Calculated properties

Q: What does r2SCAN+rVV10 give for the reaction O-[C6H15Si]* + HfCl4 → O-HfCl3* + [C6H15Si]Cl at a full inhibitor layer of butyl(dimethylamino)dimethylsilane (bound by SiMe2(nBu)(NMe2) + H* → SiC6H15* + C2H7N; 2.1 per nm²), less one molecule per cell, on amorphous SiO2 with 4.1 OH per nm² (1.45 nm² cell) (remark: one patch of a glass that a learned potential made; the slab has a lower form)?
A: The Bader net atomic charge of the reacting O at the saddle point is -1.60 e, the Bader net atomic charge of the reacting Si at the saddle point is 2.86 e, the Bader net atomic charge of the reacting Hf at the saddle point is 2.54 e and the Bader net atomic charge of the reacting Cl at the saddle point is -0.66 e.

Q: What does r2SCAN+rVV10 give for the reaction O-[C3H9Si]* + GaMe3 → O-GaMe2* + [C3H9Si]Me (GaMe3 = trimethylgallium) at a full inhibitor layer of (dimethylamino)trimethylsilane (bound by SiMe3(NMe2) + H* → SiC3H9* + C2H7N; 2.7 per nm²) on amorphous Al2O3 with 7.2 OH per nm² (1.11 nm² cell) (remark: one patch of a glass that a learned potential made; the slab has a lower form)?
A: The Bader net atomic charge of the reacting O at the saddle point is -1.60 e, the Bader net atomic charge of the reacting Si at the saddle point is 2.96 e, the Bader net atomic charge of the reacting Ga at the saddle point is 1.49 e and the Bader net atomic charge of the reacting C at the saddle point is -0.62 e.